[optB88-vdW//rev-vdW-DF2] CH3CH2CH2 adsorbed on Co/Si-terminated CoSi(100) (remark: the same calculation in rev-vdW-DF2 missed its lab check): E_form using CH4 gas and H2 gas as references = 1.18 eV
[LAK on r2SCAN geometries] amorphous InGaZnO_x (In/Ga/Zn molar ratio 1/1/4), O atom (bonded to 1 In and 3 Zn; 2.85 Å from the defect) at interstitial H (charge -1; as H on metal; nearest metals Zn at 1.6 Å, Zn at 1.8 Å, In at 2.9 Å, Zn at 3.0 Å and In at 3.3 Å) (remark: such values missed their lab check; a learned potential made the glass; usually not the lowest form at this charge): oxygen-17 quadrupolar coupling C_Q = -1.64 MHz
[rev-vdW-DF2] CH3CH2OH(a) → CH3CHOH(a) + H(a) on the Ir(111) surface with a preadsorbed fluorine density of 11.6 atoms/nm², 1.03 nm² cell: C-H bond length in the transition state (breaking bond) = 1.65 angstrom, magnitude of the imaginary frequency at the transition state in the rigid-slab approximation = 491 cm-1, q_Bader(ads) at the TS = 0.48 e, ZPE correction to the forward barrier = -0.11 eV
[HSE06 on r2SCAN geometries] amorphous InGaZnO_x (In/Ga/Zn molar ratio 4/1/1), O atom (bonded to 1 In, 1 Ga and 1 Zn; to 2 In, 1 Ga and 1 Zn without the defect; 2.62 Å from the defect) at interstitial H (charge -1; as H on metal; nearest metals Zn at 1.8 Å, In at 1.8 Å, In at 2.8 Å, Ga at 2.9 Å and In at 3.0 Å) (remark: such values missed their lab check; a learned potential made the glass; usually not the lowest form at this charge): oxygen-17 quadrupolar coupling C_Q = -3.40 MHz
[r2SCAN+rVV10//rev-vdW-DF2] fragmentation of surface-bound CH2C(C)CH2 into surface-bound CH2CC and CH2 on the (001) face of beta-Mo2N terminated by molybdenum and nitrogen (remark: not checked against measurements; the program warned about an electronic state): surface reaction energy ΔE, each adsorbate in its own cell = 0.28 eV
[optB88-vdW//rev-vdW-DF2] the reaction RhCl(PF3)2* + Zn* → Rh(PF3)2* + ZnCl* on Rh(111) (remark: this method puts whole depositions too far uphill): surface reaction energy ΔE, each adsorbate in its own cell = 0.13 eV
[r2SCAN+rVV10] HfF4(100) surface, reaction Hf* + 4 F* + 4 Hacac(g) → Hf vacancy + Hf(acac)4(g) + 4 HF(g) at a top Hf atom (originally bonded to 6 F), 1.52 nm² cell (remark: this method missed its lab check on which materials etch): energy of the overall reaction per atom removed = 3.60 eV
[r²SCAN] InGaZnO4 in a low-density amorphous state at 5.53 g/cm³, O atom (bonded to 2 In, 1 Ga and 1 Zn; 3.47 Å from the defect) at an O vacancy holding one H (charge -1; as H on metal; the missing O was bonded to 2 In and 1 Zn; nearest metals Zn at 1.7 Å, In at 1.7 Å, In at 2.3 Å, Zn at 3.2 Å and In at 3.3 Å) (remark: such values missed their lab check; a learned potential made the glass; metals trap two of the electrons, and in HSE06 such forms are almost never as stable as charge +1): oxygen-17 quadrupolar coupling C_Q = -3.11 MHz, quadrupole asymmetry parameter η = 0.84
[r2SCAN+rVV10//rev-vdW-DF2] Si(CH3)(OC(CH3)(CHC(CH3)(O)))(ads) on Cu(111) (remark: the same calculation in rev-vdW-DF2 missed its lab check): energy of formation from CH4(g), SiH4(g), H2O(g) and H2(g) = 4.83 eV
[RPBE on PBEsol geometries] W (space group Im-3m), interstitial F at the ⟨100⟩ edge dislocation, Burgers vector ⟨100⟩, line along ⟨011⟩, glide plane (011), one defect per 8.9 Å of line (remark: the same calculation in r2SCAN missed its lab check): binding energy to the dislocation (positive = attractive) = 4.88 eV
[B3LYP-D4/C-PCM] SiH(OH)2–SiH3 molecule in water, before any attack on the bond shown by the dash: silicon–silicon separation along the bond to the leaving group = 2.342 angstrom
[RPBE on rescaled r2SCAN geometries] TiSi2 (space group Fddd), free-standing 0.64 nm thick (001) film, with a the shortest axis and c the longest, 3 atomic layers, with 5.1 O atoms/nm² adsorbed in an ordered layer on the top face, 300 K, current along [1-10] (remark: not checked against measurements): ballistic conductance per unit width at E − EF = -0.2 eV = 2.07 G₀/nm, ballistic conductance per unit width at E − EF = -0.1 eV = 1.83 G₀/nm, ballistic conductance per unit width at E − EF = +0.1 eV = 3.29 G₀/nm, ballistic conductance per unit width at E − EF = +0.2 eV = 3.95 G₀/nm
[r2SCAN+rVV10] perovskite SrTiO3 with 3 Ba for Sr in 8 formula units, one quasi-random cell, stress-free, space group Cm, pseudocubic axes a ≤ b ≤ c (remark: this method missed its lab check; the cell is polar, so this may be a frozen ferroelectric's response; omits the quantum motion that keeps real SrTiO3 non-polar): wavenumber of the soft transverse optical phonon polarised along a = 98 cm-1, frequency of the soft mode polarized along b = 125 cm-1, soft-mode frequency along the c axis = 125 cm-1, fraction of the a-axis ionic permittivity due to the soft mode = 0.16, relative contribution of the soft mode to the lattice dielectric constant along b = 0.21, soft-mode dielectric strength normalised to the sum over all polar phonons (E ∥ c) = 0.21
[ωB97M-V//ωB97X-D3(BJ)] gaseous CH3S(O)CH2 (remark: not checked against measurements): adiabatic ionisation energy to the rearranged cation = 7.17 eV
[B2GP-PLYP-D3(BJ)//ωB97X-D3(BJ)] gaseous Zn(tBu)2, name: bis(tert-butyl)zinc (remark: not checked against measurements; the ion is at best metastable): adiabatic electron affinity (AEA) = -0.25 eV, vertical detachment energy (VDE) of the anion = 0.39 eV
[r²SCAN] orthorhombic Pca2_1 Hf0.5Zr0.5O2 with Al and Y on 3.12% and 3.12% of the cation sites and compensating V_O on 1.56% of the O sites, stress-free, one quasi-random Hf15Zr15AlYO63 cell, lowest unconstrained path found for polarization reversal in 32 formula units (remark: not checked against measurements): polarization switching barrier = 29.0 meV per formula unit
[r2SCAN+rVV10] T-phase (P42/nmc) ZrO2 (101) film with 5 layers of metal ions and vacuum on both sides, indexed on a 3.6 × 3.6 × 5.2 Å cell, with 5 H2O taken up on each face per 45 Å² cell (remark: not checked against measurements; some molecules are loosely bound and turn easily; sensitive to the arrangement of H): average bond length of 3-fold coordinated O at the surface with the higher vacuum level = 2.09 angstrom, avg. O Bader charge (bound to 3 cations, higher-E_vac face) = -1.29 e, average bond length of 4-fold coordinated O at the surface with the higher vacuum level = 2.25 angstrom, avg. O Bader charge (bound to 4 cations, higher-E_vac face) = -1.33 e, mean bond distance of OH attached to 1 cation on the side with the higher vacuum level = 2.13 angstrom, average net Bader charge of OH with 1 cation neighbor at the higher-vacuum-level surface = -0.69 e
[ωB97M-V//ωB97X-D3(BJ)] MoOBr⁻(g) → MoO(g) + Br⁻(g) (remark: not checked against measurements; a ground state's spin is unsure): fragmentation energy at 0 K = 2.36 eV
[r²SCAN] Y/F co-substituted polar orthorhombic HfO2, Y at 3.12% of the cation sublattice and F at 1.56% of the anion sublattice, stress-free, one quasi-random Hf31YO63F cell, uniform polarization reversal through the tetragonal structure (remark: not checked against measurements): polarization switching barrier = 82.4 meV per formula unit, ΔE(reversed − initial), same dopant site occupancy = 3.0 meV per formula unit, Psp (half the switching charge along c) = 50.3 μC cm⁻²
[harmonic transition-state theory on RPBE//rev-vdW-DF2] surface reaction CH3C(C)CC(CH)CH2_ads → CH2C(C)CC(CH)CH2_ads + H_ads on single-crystal Ru(10-15): base-10 logarithm of the forward reaction rate constant in s⁻¹ at 200 °C = 6.4, base-10 logarithm of the forward reaction rate constant in s⁻¹ at 300 °C = 7.5, base-10 logarithm of the forward reaction rate constant in s⁻¹ at 400 °C = 8.2, log10 of the reverse rate constant in s⁻¹ at 300 °C, per site at unit coverages = 6.4
[HSE] monoclinic HfO2 (space group P21/c), Au on Hf's site, charge 0, spin 1/2, about C1 symmetry (remark: this charge is never the stable one): net spin magnetization summed over all Au sites = 0.01 electrons, net spin magnetization summed over all Hf sites = -0.03 electrons, net spin magnetization summed over all O sites = 1.02 electrons
[LDA on r2SCAN+rVV10 geometries] unsupported (111) nanosheet comprising 2 cationic layers of m-Hf0.5Zr0.5O2 (P21/c), Hf and Zr in alternate planes, with 4 × (O replaced by 2 F) on each face per 49 Å² cell (remark: not checked against measurements; it may have no barrier to the lower form; only metastable): surface energy (mean of both faces, relative to the crystal and free HF and H2O at 0 K) = -0.83 J m-2, total energy referenced to the monoclinic (P21/c) bulk crystal and isolated HF and H2O at T = 0 K = -631.9 meV per cation, reaction energy ΔEr of the pristine film with HF, releasing H2O, per O replaced by 2 F (negative if favourable) = -1.819 eV, magnitude of the vacuum-level offset between the two faces = 0.03 eV
[PBE0-D3(BJ)] gas-phase reaction ScCl2(NHtBu) → ScCl2 + NHtBu (remark: not checked against measurements): enthalpy of bond dissociation at 298 K = 391.1 kJ/mol, ΔrS(298 K, 1 bar) = 182 J/(mol K)
[ωB97M-V/SMD//B3LYP-D4] the aqueous cleavage of the Si-O bond of Si(OH)F2-OSi(OH)3 (a cluster model of SiO2) by HF with H3O⁺, 3 further explicit waters, etchant at 1 mol/L, its parts already together, an alternative to the lowest path found, associative path (remark: this method missed its lab check): Gibbs energy of activation at 25 °C taken as the largest increase from the reactants or any preceding minimum = 46.6 kJ/mol
[HSE06-D3(BJ)//r2SCAN+rVV10 with a ωB97M-V cluster correction] non-crystalline SiO2 with free OH at an areal density of 1.4 nm⁻², etch step (*O)3Si(OH) + HF(g) + H2O(g) → (*O)3SiF + H2O(g) + H2O(g) (HF replacing OH, with H2O as the proton's relay), at the Si that starts bonded to O at 1.62, O at 1.64, O at 1.64 and O at 1.66 Å, whose 1.62 Å bond breaks, 1.45 nm² cell (remark: r2SCAN+rVV10 missed its lab check on barriers; one patch of a glass that a learned potential made; one site of one small amorphous model; other bonds change too; the surface is metastable, as it has a lower form): ΔE‡ measured from the separated reactants = -0.29 eV, reverse barrier from the adsorbed products = 0.85 eV, overall activation energy (maximum energy rise from any state to any later state, desorption included) = 0.75 eV
[r²SCAN] hexagonal TaN (space group P-6m2, No. 187), WC-type structure, in compression along [2-1-10], other stresses relaxed (remark: not checked against measurements; in r2SCAN an instability sets in before the peak): theoretical compressive strength at the first true-stress peak = 296.6 GPa, compressive engineering strain at peak stress = 22.8 %, ideal strength to Young's modulus ratio = 0.499
[transition-state theory on HSE06-D3(BJ)//r2SCAN+rVV10] amorphous Si3N4 with 4.3 NH2 and 4.3 NH per nm², HfCl4 adsorbed on a full inhibitor layer of CF3COOH (bound by CF3COOH + NH2* → C2O2F3* + NH3; 3.4 per nm²), 1.16 nm² cell, gas at 10 Pa (remark: not checked against measurements; one patch of a glass that a learned potential made; the slab has a lower form; with estimated vibrations): log10(equilibrium coverage) of the molecularly adsorbed species at 250 °C, as a fraction of sites and with reactions neglected = -4.8
[B2GP-PLYP-D3(BJ)//ωB97X-D3(BJ)] gaseous Zr(NMe2)3⁻, singlet, anion of: tris(dimethylamido)zirconium (remark: more diffuse functions might bind the anion more): ΔE_elec(triplet − singlet) = 0.66 eV
[r2SCAN+rVV10] Sn-substituted perovskite CaTiO3 (4 Sn on Ti sites per 8 formula units), one quasi-random cell, stress-free, space group P1, pseudocubic axes a ≤ b ≤ c (remark: this method missed its lab check; the cell is polar, so this may be a frozen ferroelectric's response): wavenumber of the soft transverse optical phonon polarised along a = 105 cm-1, frequency of the soft mode polarized along b = 274 cm-1, soft-mode frequency along the c axis = 142 cm-1, fraction of the a-axis ionic permittivity due to the soft mode = 0.24, relative contribution of the soft mode to the lattice dielectric constant along b = 0.11, soft-mode dielectric strength normalised to the sum over all polar phonons (E ∥ c) = 0.12
[B2GP-PLYP-D3(BJ)//ωB97X-D3(BJ)] gaseous MoCl(CO)5, name: pentacarbonylchloromolybdenum (remark: not checked against measurements): vertical IP = 8.29 eV, adiabatic ionization energy = 7.99 eV, vertical electron affinity = 3.34 eV, adiabatic electron affinity (AEA) = 3.67 eV, vertical detachment energy (VDE) of the anion = 3.94 eV
[r2SCAN + Boltzmann transport with a constant relaxation time] tetragonal YNi4As2 (space group P4_2/mnm, No. 136), r2SCAN structure (remark: this method missed its lab check on Hall coefficients for a constant mean free path; a component's sign depends on the scattering that is assumed): normal Hall coefficient at 295 K (low field along a, negative for n-type conduction) = 1.69 ×10⁻¹⁰ m³/C, ordinary weak-field Hall coefficient at 295 K with the field along the c axis (negative for electron-like carriers) = 7.44 ×10⁻¹⁰ m³/C, ordinary Hall coefficient R0 in the weak-field limit at 295 K, averaged over directions (negative for electron-like carriers) = 3.61 ×10⁻¹⁰ m³/C
[harmonic transition-state theory on r2SCAN+rVV10//rev-vdW-DF2] MoO2F(a) → MoO2(a) + F(a) on the Mo(110) surface with a preadsorbed carbon density of 7.1 atoms/nm², 1.12 nm² cell (remark: the same calculation in rev-vdW-DF2 missed its lab check on clean surfaces' barriers; the surface itself rearranges; the layer rearranges into a higher form than its reference, and a lower one may exist; the layer has a lower arrangement that the search missed; the barrier may be too high, as the path starts above the reactants' lowest state; the search may have missed a lower arrangement of the layer; may include a further rebuilding of the surface; DFT didn't follow the whole path): log10 of the reverse rate constant in s⁻¹ at 300 °C, per site at unit coverages = -0.8